First-principles data

crystal & symmetry & case & functional & remark & ΔE_sub [eV] \\
\hline
strontium diiodide (SrI2) & Pbca & Te on the I site (3-fold site), 1 out of 16 & HSE & - & 2.04 \\
intermetallic Sc2RuNi & Fm-3m & Lu on the Sc site, 1 out of 16 & HSE & doubtful: it includes the strain energy of another functional's geometry & 0.42 \\
Ga2SiS & I-42d & Ge on the Ga site, 1 out of 20 & vdW-DF2 & doubtful: it includes the strain energy of another functional's geometry & 1.28 \\
Si7GeSn6 & Imm2 & Bi on the Sn site (site 6 of 6), 1 out of 12 & LAK & doubtful: it includes the strain energy of another functional's geometry & 1.36 \\